DFT results

At the r2SCAN meta-GGA level, diffusion of the pair of substitutional Cl and a vacancy on Al sites along the Σ5 (310)[001] symmetric tilt grain boundary in θ-CuAl2 (remark: not checked against measurements) shows an E_segr vs the same defect in bulk CuAl2 (<0 = bound) of -1.60 eV.

At the RPBE+D4 level, diffusion of the Cu vacancy along the coincidence interface of Al-terminated θ-CuAl2(001) with two sheets of graphene (matched at 3:20 surface cells, rotated by 15°, graphene strained by 3.5% and -0.4%) (remark: the same calculation in r2SCAN missed its lab check; an idealized interface; its electronic state is unsure; its dispersion energy is unsure) shows an E_segr vs the same defect in bulk CuAl2 (<0 = bound) of -0.11 eV.